Ge(111) with one H bonded to every outermost Ge atom, etch step (*Ge)SiH2Cl + H(g) → *Ge• + SiH3Cl(g) (H• breaking the last Si-Ge back bond, from the Si side), lateral cell area of 1.25 nm²; HSE06-D3(BJ)//r²SCAN+rVV10 with a ωB97M-V cluster correction (remark: not checked against measurements); adsorption energy before reaction (negative if bound): 0.03 eV; energy of reaction between the separated reactants and the separated products: -1.07 eV; ΔE from separated reactants to adsorbed products, prior to desorption: -1.41 eV; desorption energy of the gaseous reaction product: 0.34 eV
4H-silicon carbide, nitrogen-on-carbon substitution adjacent to a chlorine-on-carbon substitution, 4H polytype, charge +1, spin 1/2, on the hexagonal site of C and the hexagonal site of C, about C1 symmetry, nucleus: C with 4 Si at 1.87 to 1.90 Å, 4.41 Å from the atom with the most spin; DFT-HSE06; principal ¹³C hyperfine coupling constant of smallest magnitude: 22.1 MHz; A(¹³C) principal value (second largest in magnitude): 22.2 MHz; principal ¹³C hyperfine coupling constant of largest magnitude: 26.4 MHz; core-polarization contribution to the ¹³C isotropic hyperfine coupling constant: -0.92 MHz
clean β-Si3N4(0001) slab, F atom (bonded to C; one of 6 alike) of intact adsorbed hexafluoroacetylacetone (enol), areal coverage of 0.67 per square nanometer; PBEsol ΔSCF on r²SCAN+rVV10 geometries (remark: not checked against measurements; the surface is metastable, as it has a lower form; at best metastable, as a reacted form is lower); core-level F 1s binding-energy shift relative to F bonded to C in gaseous Hhfac, a mean over 6 such atoms: -0.98 eV
tungsten carbide (P-6m2), nitrogen hopping between interstitial positions, ground state N_C with the C atom pushed out, fast axis, weakly anisotropic, p(NH3) = p(H2) = 1 bar, infinite dilution, compound formation suppressed; r²SCAN + harmonic transition-state theory (remark: not checked against measurements; a lower path may have been missed); base-10 logarithm of the permeability in atoms per meter per second at 100 °C: -71.4; base-10 logarithm of the permeability in atoms per meter per second at 400 °C: -28.8; base-10 logarithm of the permeability in atoms per meter per second at 800 °C: -8.8
hexagonal La2O3 (P-3m1), Zr on La's site next to a vacancy of O, charge +2, spin 1/2, on the O site with 4 La at a mean 2.39 Å, about C3v symmetry, nucleus: La with 7 O at 2.37 to 2.72 Å, 3.92 Å from the atom with the most spin, mean of 3 alike; r²SCAN on HSE06 geometries (remark: hardly checked against measurements for such a metal; the orbital term is left out, and may be large; the isotropic part lacks core polarization); ¹³⁹La isotropic hyperfine coupling constant: 18.6 MHz; ¹³⁹La dipolar hyperfine term A_dip (A∥ = A_iso + 2A_dip): 0.27 MHz
ZnF2(110), ligand transfer F* + SOCl2 → Cl* + SOFCl, which hands Cl to a top Zn atom (originally bonded to 5 F), lateral cell area of 1.65 nm²; rev-vdW-DF2//r²SCAN+rVV10 (remark: r2SCAN+rVV10 missed its lab check on barriers; a lower path may exist; a more strongly bound state lies off this path); max_(i<j) (E_j − E_i) along the reaction path, including desorption: 0.82 eV
In at the Σ5 (001) twist grain boundary in bcc Mo, substituting on the most compressed Mo site, one solute atom per 0.99 nm²; DFT-r2SCAN (remark: this method missed its lab check); energy change on moving the solute from a substitutional site in bulk Mo to the segregation site: -0.21 eV
carbon-bridged OSG (SiCOH) with bridging CH2:O = 1:3 (model Si32C16O48H32), reaction Si-O + H2S → Si-SH + H-O of one molecule with one Si-O bond, attack on Si bonded to 4 O, cleaving one typical 1.62 Å bond to O that bridges 2 Si at 136°; r²SCAN+rVV10 (remark: the glass is a bond-switching model); ΔZPE of the pre-reaction complex (vs. free molecule + bare glass): 0.10 eV; ZPVE contribution to the reaction energy ΔE_r (w.r.t. the gas-phase reactant and guest-free glass): 0.15 eV
indium-doped GaN, hexagonal BN-like polymorph with planarity enforced, 8.33% cation-site doping, Ga44In4N48 SQS supercell, one configuration, coherent with wurtzite (0001) at -3% biaxial strain; r²SCAN+rVV10; effective coordination number of gallium: 3.2; average bond length of Ga: 1.850 angstrom; effective coordination number of indium: 3.3; average bond length of In: 2.069 angstrom; effective coordination number of nitrogen: 3.1; average bond length of N: 1.857 angstrom
S-doped In2O3 (Ia-3, 9.5×10²⁰ cm⁻³, 2.08% of O sites substituted), periodic dopants in the neutral charge state, lattice vectors of the r2SCAN-relaxed undoped host, spin-orbit effects omitted; DFT-r2SCAN (remark: the same calculation in HSE06 missed its lab check; other states lie between the host-like edges); calculated energy gap change due to doping, between the band edges of host character: 0.105 eV
As DB (AsGaIn back-bonded) near Al2O3/In0.5Ga0.5As(001) with As termination, 1.4 Å into the In0.5Ga0.5As from interface 2, the lower As-terminated (001) face of In0.5Ga0.5As against Al2O3, total charge 0, reaction: among the atoms of As-H + HF, a step that breaks As-H, As-H and Al-F and forms As-F and H-H; r²SCAN+rVV10 + transition-state theory with a kT/h prefactor (remark: one path at one site in one model; a more direct path may be much lower; more than one step, with one saddle converged; not checked against measurements); log10(k_forward [s⁻¹]), ZPE included, at 125 °C: -13.6; log10(k_forward [s⁻¹]), ZPE included, at 400 °C: -2.5
product complex of the gas-phase protolysis MoHCp(CO)3 + N2H4 → MoH(NH2NH)(CO)3 + CpH, singlet state; ωB97X-D3(BJ); r(Mo–C) of the scissile bond: 2.67 angstrom; Mayer bond order (MBO) of the Mo–C bond cleaved during the reaction: 0.55; r(H–N) of the scissile bond: 2.50 angstrom; Mayer bond order (MBO) of the H–N bond cleaved during the reaction: 0.00; d(Mo–N) for the bond formed by the reaction: 2.12 angstrom; Mo–N Mayer BO (bond made in the reaction): 1.19
the aqueous oxidation of the Si-B bond of SiH2(OH)-BH3⁻ (a cluster model of boron-doped silicon) by H2O2 with HCl, 3 further explicit waters, etchant at 1 mol/L, its parts already together, one-step oxidation; ωB97M-V/SMD//B3LYP-D4 (remark: this method missed its lab check; another of the molecules may react from a side branch more easily; a lower path may exist); ΔG‡(25 °C, largest rise from reactants or any earlier minimum, incl. off-path): 118.3 kJ/mol; log10 of the reaction rate per bond in 1/s from the Eyring equation at 25 °C with the preassociated etchant complex at 1 M: -7.9
titanium tantalum nitride (TiTaN2) (I41/amd), H bound to the Ta vacancy, H coordinated to 1 N, one Ti atom shifted from its own site onto the Ta sublattice, vacancy formation energy included, H referenced to H2 gas and removed Ta to elemental Ta; RPBE on rescaled r²SCAN geometries (remark: not checked against measurements; the real crystal is probably full of vacancies, unlike this ideal one); energy of solution ΔE_sol (ZPE not included): 0.57 eV; E_sol incl. r2SCAN ZPE: 0.74 eV
non-crystalline In–Ga–Zn oxide with [In]:[Ga]:[Zn] = 1:2:1, O atom (neighbours Ga at 1.82 Å (which has 4 O), Ga at 1.88 Å (4 O), Zn at 2.03 Å (5 O); 3.13 Å from the defect) at an O vacancy (charge 0; the missing O was bonded to 2 Ga and 1 Zn; nearest metals Ga at 1.6 Å, Ga at 1.9 Å, Zn at 2.6 Å, Ga at 3.0 Å and Ga at 3.1 Å); LAK with a full core hole on r²SCAN geometries (remark: such values missed their lab check; a learned potential made the glass); O K-edge XAS onset shift vs. the same atom in the defect-free structure: -0.37 eV; O K-edge XAS spectral centroid relative to that of the same atom in the absence of the defect: 0.15 eV
normal Si–N bond at the polar-face nitrided SiO2/4H-SiC interfaces, 1.2 Å into the 4H-SiC from interface 2, the C face, (000-1), of 4H-SiC against nitrided SiO2, total charge 0, reaction: Si-N + H2 → Si-H + H-N; HISS (remark: one path at one site in one model; not checked against measurements); energy barrier from the initial state to the transition state: 1.87 eV; reverse barrier: 0.95 eV; energy of reaction (final minus initial state): 0.92 eV
clean Cu2O(111) surface, surface Cu atom (bonded to 2 O, and to Cl of the adsorbate; level with the adsorbate-free surface's top heavy atom) beside reacted Si2Cl6 (split into Cl4Si2 (on Cu and O) and 2 × Cl (on Cu)), areal coverage of 0.81 per square nanometer; PBEsol ΔSCF on r²SCAN+rVV10 geometries (remark: its lab check passed, but had no case like this; another termination may be more stable; the surface is metastable, as it has a lower form; its calibration, in a metal, may not carry over; other products may be lower; less sure, as electrons probably drifted into a level that the hole pulls down; less sure for a transition metal in a compound); Cu 2p3/2 binding energy (referenced to the vacuum level of the adsorbate-free surface, calibrated to one measured line): 937.17 eV
wurtzite beryllium oxide (P63mc), interstitial hydrogen adjacent to a boron-on-beryllium substitution, Cs-symmetric defect, net charge 0; HSE06 at r²SCAN's lattice; H–B bond length at the defect: 1.146 angstrom
c-silicon, substitutional platinum impurity, +1 charge state with 1 unpaired e⁻; r²SCAN + T-matrix (remark: not checked against measurements; leaves out scattering by the defect's spin or reorientation; rough, as its electronic state depends on the k-points); lowest resonance frequency in phonon scattering from the phase shifts, including broad resonances: 1.8 THz
Ru(10-10) whose terrace holds 1.1 Cl atoms per nm², etch step *RuO3 + *Cl → RuO3Cl(g) (the Ru is an adatom, and takes Cl from the terrace), lateral cell area of 0.92 nm²; rev-vdW-DF2//r²SCAN+rVV10 (remark: not checked against measurements; its electronic state is in doubt; r2SCAN+rVV10's magnetism here may be an artefact; the saddle may be that of another motion); activation barrier: 0.52 eV; transition-state energy relative to the adsorbed products: 0.38 eV
rhodium aluminide (Pm-3m), interstitial helium, a further low-energy defect structure, 1 Al adjacent to the He atom, which lies 1.05 Å from the closest ideal Al site; DFT-r2SCAN; partial charge on helium from Bader analysis: -0.17 e; He Bader volume: 3.8 Å^3
monoclinic hafnium oxide, fluorine-on-oxygen substitution adjacent to a barium-on-hafnium substitution, charge 0, spin 1/2, on the O site with 3 Hf at a mean 2.08 Å, about C1 symmetry, nucleus: Hf with 7 O at 2.00 to 2.76 Å, 2.76 Å from the atom with the most spin; PBEsol on HSE06 geometries (remark: this charge is never the stable one; the isotropic part lacks core polarization); isotropic hyperfine coupling constant of ¹⁷⁷Hf: -12.0 MHz; dipolar ¹⁷⁷Hf hyperfine coupling constant T (A∥ = a_iso + 2T): 0.17 MHz
argutite (germanium dioxide), oxygen-site vacancy adjacent to a fluorine-on-oxygen substitution, q = 0, S = 1/2, approximately C_2v symmetry; DFT-HSE06; total fluorine spin population: 0.03 electrons; total germanium spin population: 0.58 electrons; total oxygen spin population: 0.39 electrons
adsorbate-free α-Al2O3(0001), ligand transfer O* + Hacnac → O-H* + acnac* (acnac = 4-iminopent-2-en-2-olate), which hands acnac to a top Al atom (originally bonded to 3 O), lateral cell area of 1.37 nm²; r²SCAN+rVV10; Bader charge on the reacting Al atom in the transition state: 2.58 e; Bader charge on the reacting H atom in the transition state: 0.55 e; Bader charge on the reacting N atom in the transition state: -1.35 e
hydroxylated bixbyite In2O3(111) surface with 3.4 bridging OH groups per nm², N atom (in C6H18N3Sn; bonded to 2 C and Sn, and to In of the surface; one of 2 alike) of the adsorbed product of the step O-H* + Sn(NMe2)4 → O-Sn(NMe2)3* + HNMe2, areal coverage of 0.56 per square nanometer; HSE06 ΔSCF on r²SCAN+rVV10 geometries (remark: not checked against measurements; the product may have lower forms); ΔE_B(N 1s) vs. gas-phase Sn[N(CH3)2]4 (N bonded to 2 C and Sn): -0.21 eV
clean, distorted cubic TaN(100) surface, N atom (bonded to 2 C and Hf, and to Ta of the surface; N-C 1.47 to 1.49 Å, N-Hf 2.28 Å, N-surface Ta 2.32 Å; one of 2 alike) of intact adsorbed Hf(NEtMe)4, areal coverage of 0.65 per square nanometer; r²SCAN ΔSCF on r²SCAN+rVV10 geometries (remark: not checked against measurements; the thin slab distorts; the surface is metastable, as it has a lower form; the slab is probably too thin, so it may be 0.4 eV off); initial-state part of the N 1s shift (relative to N bonded to 2 C and Hf in gaseous Hf(NEtMe)4, after adding the adsorbate-free surface's work function): 1.58 eV
NbOI2-type HfOCl2 monolayer, with no polar displacement, on its own relaxed lattice; DFT-r2SCAN (remark: not checked against measurements; it has no polar well); energy relative to the polar phase: 0.0 meV per 8-atom cell
α-cristobalite SiO2(101) surface with 4.9 single silanol groups per nm², C atom (in a molecule with no bond to the surface; bonded to 3 H and C; one of 2 alike) of intact adsorbed Hf(MeCp)2Me(OMe), areal coverage of 0.61 per square nanometer; HSE06 ΔSCF on r²SCAN+rVV10 geometries (remark: not checked against measurements); core-level C 1s binding-energy shift (relative to C bonded to 3 H and C in gaseous Hf(MeCp)2Me(OMe)): -0.27 eV
non-crystalline In–Ga–Zn oxide with [In]:[Ga]:[Zn] = 5:1:6, Zn atom (bonded to 4 O; 3.31 Å from the defect) at an O vacancy holding two H (charge +2; as one H on metal and a hydroxyl; the missing O was bonded to 4 Zn; nearest metals Zn at 1.9 Å, Zn at 1.9 Å, Zn at 2.0 Å, Zn at 2.0 Å and Ga at 3.6 Å); HSE06 on r²SCAN geometries (remark: such values missed their lab check; a learned potential made the glass); QCC C_Q for Zn-67: 22.9 MHz
Al3Sc (Pm-3m), K on Sc's site; PBEsol on r²SCAN geometries (remark: not checked against measurements); K impurity formation energy, referenced to bulk K and bulk Sc: 3.86 eV
anatase (titanium dioxide), interstitial hydrogen adjacent to a magnesium-on-titanium substitution, q = -1, point group C1, approximately Cs; PBEsol at r²SCAN's lattice; H–O bond length at the defect: 0.987 angstrom; H···O distance from the defect H atom to the nearest acceptor it points toward: 2.096 angstrom
H (isolated adatom) on ZrO2 (monoclinic, bare (-111) face); rev-vdW-DF2 (remark: the same calculation in r2SCAN+rVV10 missed its lab check on barriers; it may desorb before it hops; the saddle lies beneath the surface); activation energy for adatom hopping in the second easiest direction: 1.825 eV